Calculated properties

Y5Si3 [P63/mcm], dilute Pb solute by DFT-r2SCAN => solution energy of Pb on the Si site -1.73 eV, heat of solution of lead on the silicon sublattice at the solubility limit 0.25 eV, volume change per Pb atom substituting for Si 12.1 Å^3, Pb_Si–vacancy binding energy 0.03 eV
MnP-type PdSi, dilute-limit Pb incorporation by DFT (LDA) => solution energy of Pb on the Si site 1.36 eV, heat of solution of lead on the silicon sublattice at the solubility limit 1.36 eV, volume change per Pb atom substituting for Si 11.6 Å^3